First-principles data

At the HISS level, SrMn2C2 (I4/mmm, No. 139) shows a N(E) within ~0.2 eV of E_F of 0.180 states/eV per atom, a spin polarization near the Fermi level of -18.30 % and a maximum local spin moment of 2.491 μ_B.
At the optB86b-vdW level, Ti2O (Pnnm, No. 58) shows a N(E) within ~0.2 eV of E_F of 0.401 states/eV per atom.